Computed values

* Pt5AgSi (space group P4/mmm), (001) surface, ending in 2 Pt over Si: DFT-r2SCAN E_vac − E_F 5.56 eV